Simulation summary

compound  symmetry  method  remark  bulk resistivity at room temperature [μΩ·cm]
Ni₂IrSr₂  Immm  PBEsol  -  23.8
PtNbSi  P6₃mc  PBEsol  -  83.5
SrAu2Sn  R-3m  PBEsol  -  30.2
PdSrTe  P6̄m2  PBEsol  doubtful  71.1